Computed values

- monoclinic hafnium oxide, In_Hf-Ti_Hf associate, charge 0, spin 1/2, about C1 symmetry, nucleus: Hf with 7 O at 2.04 to 2.21 Å, 2.21 Å from the atom with the most spin: PBEsol on HSE06 geometries (remark: a lower, rearranged state exists) spin density integrated over the atom's Voronoi cell -0.010 electrons